- Mg3Ti3O8 (C2/c): r2SCAN+U ρ_calc 3.73 g/cc, ΔE vs. competing phases 0 meV/atom
- Hf7VPd8InSn7 (F-43m): DFT-r2SCAN bulk modulus 129 GPa
- Sr5O4 (P4/nmm): DFT-r2SCAN ρ_calc 4.53 g/cc, ΔE vs. competing phases 43 meV/atom, cohesion energy 4.86 eV atom⁻¹, total density of states (TDOS) at EF 0.09 per eV per atom
- HfVO3 (P6_3/mmc): r2SCAN+U volume 13 Å³ per atom
- SrMg5Ge3 (P63/mmc): DFT-r2SCAN formation energy -0.2 eV atom⁻¹
- BaRuI6 (P-1): r2SCAN+rVV10 formation energy -0.8 eV atom⁻¹
- Ta13Ir12Cu2 (I4/mmm): DFT-r2SCAN bulk modulus 277 GPa
- NiRuCl6 (R-3): r2SCAN+U+rVV10 ρ_calc 3.84 g/cc, ΔE vs. competing phases 77 meV/atom
- InTe2 (P6_3/mmc): r2SCAN+rVV10 magnetic moment per atom 0.0 Bohr magnetons per atom
- CrAgGe2 (Pbcm): DFT-r2SCAN formation energy 0.2 eV atom⁻¹
- Sr2Y2O5 (P2_1/m): DFT-r2SCAN volume 15 Å³ per atom
- brownmillerite Sr2Fe2O5 (Pbcm): r2SCAN+U net magnetisation per magnetic atom with non-collinear spins allowed 0.00 Bohr magnetons